Computed values

free-standing 1T-SnSe<sub>2</sub> monolayer with F at the Se site; HSE06; most stable charge with Fermi level in mid gap: 1 e; highest stable charge: 1 e; lowest stable charge: 0.00 e
amorphous In-Zn mixed oxide with a molar In-to-Zn ratio of 1:3, Zn atom (bonded to 4 O; 2.50 Å from the defect) at interstitial H (charge +1; as a hydroxyl; nearest metals Zn at 2.5 Å, In at 2.6 Å, Zn at 2.6 Å, Zn at 2.6 Å and Zn at 2.6 Å); LAK on r2SCAN geometries (remark: such values missed their lab check; a learned potential made the glass); quadrupole coupling C_Q of ⁶⁷Zn: -22.9 MHz
O-vacancy defect near the interface of an amorphous Al<sub>2</sub>O<sub>3</sub> film on amorphous InGaZn<sub>4</sub>O<sub>7</sub>, 1.9 Å into the amorphous Al2O3 from interface 1, total charge +2, reaction: H in the O vacancy + H on a nearby anion → the vacancy + H2; HSE06 + transition-state theory with a kT/h prefactor (remark: one path at one site in one model; not checked against measurements); log10 of the zero-point-corrected reverse rate per second (at 125 °C): 7.4; log10 of the zero-point-corrected reverse rate per second (at 400 °C): 9.9
clean Ru(0001) surface, reaction Ru(EtCp)2 → C14H17Ru* + H* (by C-H scission; Ru(EtCp)2 = bis(ethylcyclopentadienyl)ruthenium), 1.01 nm² cell, gas at 10 Pa; transition-state theory on optB88-vdW//r2SCAN+rVV10 (remark: r2SCAN+rVV10 missed its lab check on sticking probabilities; a higher saddle may lie on the way; crowded by its periodic images; the adsorbed molecule has a nearly broken bond); Arrhenius activation energy of the reaction from the adsorbed state (250 °C): 0.33 eV; log10 of the rate constant of the reaction from the adsorbed state in s⁻¹ (250 °C): 9.8
gaseous CH3CF2CH3⁺, doublet, cation of: 2,2-difluoropropane; ωB97X-D3(BJ); shortest C-H bond length: 1.086 Å; longest C-H bond length: 1.100 Å; shortest C-C bond length: 1.499 Å; longest C-C bond length: 1.917 Å; C-F bond length: 1.294 Å
dissociation of adsorbed SiHI<sub>2</sub> into adsorbed SiI<sub>2</sub> and an adsorbed H atom on Si-terminated PtSi(011) (axes b < a < c); r2SCAN+rVV10//rev-vdW-DF2 (remark: the same calculation in rev-vdW-DF2 missed its lab check); activation barrier from the adsorbed reactant: 0.60 eV
amorphous InGaZnO4 (cooled at 270 K/ps), O atom (bonded to 4 In; 3.77 Å from the defect) at interstitial H (charge -1; as H on metal; nearest metals In at 1.8 Å, In at 1.9 Å, In at 2.6 Å, Zn at 3.2 Å and In at 3.6 Å); HSE06 on r2SCAN geometries (remark: such values missed their lab check; a learned potential made the glass; usually not the lowest form at this charge); quadrupole coupling C_Q of ¹⁷O: -1.31 MHz
CaF<sub>2</sub> (111), top Ca atom (originally bonded to 7 F) carrying 1 CH3COO (the surface has 1 F fewer), 1.52 nm² cell; r2SCAN+rVV10; Bader charge of the Ca atom: 1.69 e; total Bader charge of the ligands: -0.84 e; outward displacement of the Ca atom: 0.07 Å; length of the Ca atom's shortest bond to the surface: 2.30 Å; number of the Ca atom's remaining bonds to the surface: 6
amorphous Ta<sub>2</sub>O<sub>5</sub> surface bearing 4.7 OH groups per nm², reaction O-[C4H12NSi]* + HfCl4 → O-HfCl3* + [C4H12NSi]Cl at a full inhibitor layer of bis(dimethylamino)dimethylsilane (bound by SiMe2(NMe2)2 + H* → SiC4H12N* + C2H7N; 3.1 per nm²), 1.27 nm² cell; r2SCAN+rVV10 (remark: one patch of a glass that a learned potential made; the slab has a lower form); Bader charge of the reacting O atom at the transition state: -1.41 e; Bader charge of the reacting Si atom at the transition state: 2.99 e; Bader charge of the reacting Hf atom at the transition state: 2.51 e; Bader charge of the reacting Cl atom at the transition state: -0.74 e
clean Si0.5Ge0.5(001)-2×1, strained to the lattice of Si (−2.0%), reaction SiH3CH3(g) → SiH2CH3* + H* (dissociative adsorption) at the two atoms of one dimer (bare Si and bare Si), 2.36 nm² cell; transition-state theory on HSE06-D3(BJ)//r2SCAN+rVV10 (remark: r2SCAN+rVV10 missed its lab check on barriers; one random arrangement of the alloy); log10 of the rate constant of crossing the barrier in s⁻¹ (from the adsorbed state, 800 °C): 10.4; log10 of the rate constant of crossing the barrier in s⁻¹ (from the adsorbed state, 1000 °C): 10.7
wurtzite GaN in which Be replaces 6.25% of the cations and 2.08% of the N sites are left vacant for charge compensation, stress-free, one quasi-random Ga45Be3N47 cell; HSE06 (remark: not checked against measurements); longitudinal sound speed along c at open circuit: 8.12 km/s
D513 Cu2Al3(11-20) with one adsorbed O atom per cell, 142 Å² surface cell; r2SCAN + Boltzmann transport (remark: this method missed its lab check on pure metals; a wider cell would probably scatter more); diffuseness 1 - p of electron scattering (share of drift momentum lost, 0 if specular): 0.456; added resistivity times thickness per surface of a thick film (averaged over current directions): 12.95 μΩ cm nm; added resistivity times thickness per surface of a thick film (current along [0001]): 17.13 μΩ cm nm; added resistivity times thickness per surface of a thick film (current along [1-100]): 8.73 μΩ cm nm; diffuse-scattering cross-section per defect: 21.3 Å²; rise in resistivity times thickness over the clean surface's, scaled to one defect per nm²: 6.04 μΩ cm nm